Simulation summary

ordered Mg0.5Zn0.5O in Pmn21 by HSE06 (remark: doubtful: it includes the strain energy of another functional's geometry) => total-energy difference E − E(ordered Pmc21) 1.853 meV/atom